Formula	Symmetry	System	Method	Result
Nb₂Si	I4/mcm	(100)-oriented surface, 6.1 Å thin film	r2SCAN+SOC	electronic density of states near the Fermi level (within about 0.2 eV) 1.454 states/eV per atom
MgZnIn	-	(11-20) film, about 9 Å thick, with Al for the outermost In	HSE12+SOC	electronic density of states near the Fermi level (within about 0.2 eV) 0.378 states/eV per atom
Ti	P6/mmm	-	SG4	electronic density of states near the Fermi level (within about 0.2 eV) 0.991 states/eV per atom; average Fermi velocity 2.220 10⁵ m/s
MnP-type platinum monogermanide	Pnma	-	DFT-r2SCAN	electronic density of states near the Fermi level (within about 0.2 eV) 0.234 states/eV per atom